Calculated properties

* cubic BAs in F-43m, (110) surface, 8.5 Å film: DFT-PBE electron affinity χ 4.73 eV